First-principles data

formula; symmetry; theory; remark; energy relative to the P-6m2 ordering with 35% unlike pairs [meV atom⁻¹]
NbSeTe; P63mc; rVV10; doubtful: it includes the strain energy of another functional's geometry; -10.68